cubic Ga4SbN3 (space group P-43m) by GFN1-xTB (tight binding) -> Voigt–Reuss–Hill shear modulus 30.83 GPa, Young's modulus (Voigt–Reuss–Hill average) 81.78 GPa, C11 108.9 GPa, C12 63.23 GPa, C44 37.69 GPa
orthorhombic InGa2As3 (space group Imm2) by DFT (PBE) (remark: doubtful) -> Voigt–Reuss–Hill shear modulus 33.21 GPa, Young's modulus (Voigt–Reuss–Hill average) 83.15 GPa, Poisson's ratio ν_H in the Hill approximation 0.252, empirically predicted hardness H_V 5.015 GPa, longitudinal wave velocity of the polycrystalline aggregate 4.398 km s⁻¹, v_t (polycrystal) 2.534 km s⁻¹
tetragonal TaTe4 (space group P4/mcc) by r2SCAN meta-GGA (remark: doubtful: differences from other cells or methods may come from unequal k-meshes, smearings or other settings) -> Voigt–Reuss–Hill shear modulus 23.45 GPa, Young's modulus (Voigt–Reuss–Hill average) 58.32 GPa, C11 83.04 GPa, C12 18.37 GPa, C13 9.71 GPa, C33 99.52 GPa
monoclinic Fe3Ni5 (space group Pm) by EAM (force field) -> Voigt–Reuss–Hill shear modulus 59.66 GPa, Young's modulus (Voigt–Reuss–Hill average) 158.1 GPa, Poisson's ratio ν_H in the Hill approximation 0.325, longitudinal wave velocity of the polycrystalline aggregate 5.176 km s⁻¹, v_t (polycrystal) 2.638 km s⁻¹, Debye characteristic temperature from elastic data 393.8 K
Fe2GeO (space group Cmmm) by MACE-MPA-0 (machine-learned potential) (remark: doubtful: it relaxed to a cell whose proportions differ from the given one's by over 8%) -> Voigt–Reuss–Hill shear modulus 41.71 GPa, Young's modulus (Voigt–Reuss–Hill average) 112.5 GPa, Poisson's ratio ν_H in the Hill approximation 0.349, longitudinal wave velocity of the polycrystalline aggregate 5.848 km s⁻¹, v_t (polycrystal) 2.817 km s⁻¹, Debye characteristic temperature from elastic data 375.6 K
Fe3Co2Ni7 (space group Pmm2) by EAM (force field) -> Voigt–Reuss–Hill shear modulus 65.65 GPa, Young's modulus (Voigt–Reuss–Hill average) 173.2 GPa, Poisson's ratio ν_H in the Hill approximation 0.319, longitudinal wave velocity of the polycrystalline aggregate 5.343 km s⁻¹, v_t (polycrystal) 2.755 km s⁻¹, Debye characteristic temperature from elastic data 411.2 K
hexagonal SiGe (space group P-6m2) by GFN1-xTB (tight binding) -> Voigt–Reuss–Hill shear modulus 37.49 GPa, Young's modulus (Voigt–Reuss–Hill average) 96.54 GPa, C11 133.7 GPa, C12 51.50 GPa, C13 40.85 GPa, C33 147.7 GPa
InGa2Al3P6 (space group Pm) by PET-OMat-S+D3(BJ) (machine-learned potential) -> Voigt–Reuss–Hill shear modulus 44.51 GPa, Young's modulus (Voigt–Reuss–Hill average) 112.9 GPa